Computed values

Q: What does HSE06+SOC give for holes in BeGeSb2 [I-42d, #122]?
A: The highest power factor over relaxation time (300 K) is 4.6 ×10¹⁰ W/(m K² s), the highest power factor over relaxation time (600 K) is 15 ×10¹⁰ W/(m K² s) and the highest power factor over relaxation time (900 K) is 33 ×10¹⁰ W/(m K² s).

Task: estimate the r2SCAN+U result for Y2NiMnO6 (YNMO) [P21/c, #14] (T = 300 K).
Answer: lattice thermal conductivity within one 100 nm grain (a) 4.7 W/(m K), lattice thermal conductivity within one 100 nm grain (b) 4.6 W/(m K) and lattice thermal conductivity within one 100 nm grain (c) 4.9 W/(m K)

Q: What does r²SCAN give for MnPd4 [I4/m]?
A: The mean phonon frequency (Mn) is 164 cm-1 and the mean phonon frequency (Pd) is 139 cm-1.

Task: estimate the r²SCAN result for TaAgTeO6 [P-31c, #163].
Answer: static permittivity 13.5

Task: estimate the r²SCAN result for Nd3CuSnS7 [P63] (remark: signs depend on the cell's orientation).
Answer: second-harmonic coefficient (d33) -4.54 pm/V and second-harmonic coefficient (d31) -1.97 pm/V

Q: What does r2SCAN+U give for hexagonal indium manganite [P63cm, #185]?
A: The mean on site force constant (Mn) is 287 N/m, the mean on site force constant (In) is 233 N/m and the mean on site force constant (O) is 197 N/m.

Q: What does r²SCAN give for SnCaTeO6 [P312, #149]?
A: The calculated band gap is 3.45 eV.

Q: What does r2SCAN+rVV10 give for HgZnSeS [R3m] (remark: without LO-TO splitting)?
A: The top optical phonon is 301 cm-1.

Q: What does r²SCAN give for tetragonal scheelite bismuth vanadate?
A: The electron Frohlich coupling is 3.03, the electron polaron binding is 158 meV, the electron polaron mass is 2.8 m_e, the hole Frohlich coupling is 2.92, the hole polaron binding is 155 meV and the hole polaron mass is 2.6 m_e.

Q: What does r²SCAN give for GaSr3Na3P4 [P63mc, #186] (remark: signs depend on the cell's orientation)?
A: The second-harmonic coefficient (d33) is 19.9 pm/V and the second-harmonic coefficient (d31) is -12.9 pm/V.

Q: What does r²SCAN give for Al3Nb3C [Fd-3m, #227]?
A: The phonon-limited resistivity at 300 K is 76.0 μΩ cm.

Q: What does HSE06+SOC give for Te3Se4 [C2/m, #12]?
A: The undoped Seebeck coefficient (300 K) is 1 μV/K, the undoped Seebeck coefficient (600 K) is 3 μV/K and the undoped Seebeck coefficient (900 K) is 7 μV/K.